Simulation summary

formula; symmetry; case; functional; remark; result
Ba3Cu4Sb4; C2/m; at 4 GPa; DFT (PBEsol); -; electronic DOS in a window of about ±0.4 eV centered on the Fermi energy 0.256 states/eV per atom
La5P4S; Immm; -; DFT (PBEsol); -; "a-axis lattice constant 4.209 Å; lattice constant b 5.942 Å; c-axis length 21.02 Å; ρ 5.373 g cm⁻³; mean nearest-neighbour (NN) spacing 2.950 Å"
Tl2KCsSe4; I422; I422-ordered, unlike-pair fraction 33%; DFT (PBEsol); -; total energy minus that of the I422 configuration in which 100% of pairs are unlike -4.960 meV/atom
MgHfCo2; Fm-3m; -; MS1; -; "electronic DOS in a window of about ±0.2 eV centered on the Fermi energy 0.200 states/eV per atom; mean Fermi speed 3.001 10⁵ m/s"
W3MoO12; Pmmm; -; DFT (PBEsol); -; theoretical minimum direct energy gap 0.350 eV
Ni14CoMn; Amm2; uniaxial strain ε = -1.2% along [010]; MEAM (force field); -; volume 11 Å³ per atom
Pd3Y2Zn; P4/mmm; +1% equibiaxial strain in (001); PET-OMat-S (machine-learned potential); -; volume 19 Å³ per atom
Ag2BaAs2; I4/mmm; -; DFT (r2SCAN); -; "reflectance at 589 nm 38.66 %; real refractive index (589 nm) 3.001; optical extinction coefficient at a wavelength of 589 nm 1.887; real refractive index (193 nm) 1.387; optical extinction coefficient at a wavelength of 193 nm 1.816"
NiCuSn2; P21/m; -; DFT (PBEsol); -; "a-axis lattice constant 5.071 Å; lattice constant b 3.987 Å; c-axis length 7.091 Å; ρ 8.903 g cm⁻³; mean nearest-neighbour (NN) spacing 2.573 Å; conventional-cell β 110.6 degrees"
Al2Tl4MgCa2; P-1; P-1-ordered, unlike-pair fraction 67%; DFT (r2SCAN); doubtful: it includes the strain energy of another functional's geometry; E − E(C2/m ordering) 19.58 meV/atom
Fe3Co3Ni; Fmm2; -; DFT (r2SCAN); -; magnetic moment per atom 2.1 μB/atom
AlLuH6; R-3m; external pressure of 2 GPa; DFT (r2SCAN); doubtful; hole effective mass (harmonic mean over directions) 0.460 mₑ